Calculated properties

rVV10 predicts that PbTaCSn [R3m] has a ΔH_f of 0.29 eV atom⁻¹.

r²SCAN+rVV10 predicts that paraelectric antimony sulphoiodide (+1.2% axial strain in the [010] direction) (remark: doubtful) has a m_h* (harmonic average over directions) of 0.561 mₑ.

DFT (PBEsol) predicts that NaCsGeCl6 [F-43m] (+1.6% biaxial strain in the (110) plane) has a computed electronic band gap of 1.45 eV.

DFT (PBEsol) gives Ca2FeTeO6 [Fm-3m] (on the lattice of Sr2FeTeO6) a nearest-neighbor distance averaged over all atoms of 2.163 angstrom and a mean Ca-site bond distance (CN = 12) of 2.827 angstrom.